First-principles data

| Crystal | Symmetry | Case | Method | Remark | Result | expt. |
|---|---|---|---|---|---|---|
| tolovkite (IrSbS) | No. 198 | - | PET-OMAD-S (machine-learned potential) | - | bulk elastic modulus 149 GPa | - |
| orthorhombic In2Ga2AsSb3 | No. 25 | (100) in-plane biaxial strain of -1% | r²SCAN | - | strain energy 1.735 meV/atom; mean in-plane stress (negative in compression) -0.939 GPa | - |
| BaZrO3 | I4/mcm | +3% biaxial strain in the (001) plane | DSH | - | calculated lowest direct bandgap 5.687 eV | unstrained BaZrO3 (cubic perovskite, Pm-3m): smallest direct gap = 5.3 eV (Γ-Γ) |
| rhombohedral Ni-In-Sn compound Ni6In5Sn | No. 155 | shear strain of +2.25% between the [0001] and [1-100] directions | GGA-PBEsol | - | mean density of states in a window of roughly ±0.4 eV centred on EF 0.542 states/eV per atom; strain energy 1.352 meV/atom; τ_shear 1.133 GPa | - |
| trigonal CsNbTeO6 | No. 149 | - | r²SCAN | - | lattice parameter along the a axis 5.325 Å; c 6.719 Å; density 4.523 g/cc; avg. NN distance rNN 2.072 Å | - |
| tetragonal Sn5SSe2Te2 | No. 107 | constrained to the Pb5SSe2Te2 lattice | HSE | - | avg. NN distance rNN 2.833 Å; mean distance between the tin site and the 6 closest atoms 3.172 Å | - |
| monoclinic Li2SrSnTeSe3 | No. 8 | - | BLYP | doubtful: it relaxed to a cell whose proportions differ from the given one's by over 8% | cell volume per atom 30.4 Å³/atom | - |
| trigonal SnBi4S7 (tin bismuth sulfide) | No. 164 | - | PBE0 | - | calculated lowest direct bandgap 1.691 eV | - |
| tetragonal Si3Ge2Sn | No. 119 | - | vdW-DF3-opt2 | - | c33 116.5 GPa; c44 55.39 GPa; Poisson's ratio (Hill) 0.228; Vickers hardness (empirical model) 7.012 GPa; polycrystalline longitudinal sound velocity 5.648 km/s; polycrystalline shear wave velocity 3.351 km/s | - |
| tetragonal Hf3MoN4 (hafnium molybdenum nitride) | No. 139 | - | HSE | - | mean density of states in a window of roughly ±0.2 eV centred on EF 0.391 states/eV per atom | - |
| Zr3TaC | Pm-3m | on the lattice of Ti3TaC | GGA-PBEsol | - | calculated energy band gap 0.00 eV | - |
| tetragonal Pd-Pb compound PdPb2 | No. 140 | - | GGA-PBEsol | - | lowest optical phonon frequency at Γ (imaginary shown as negative) 55.29 cm^-1 | - |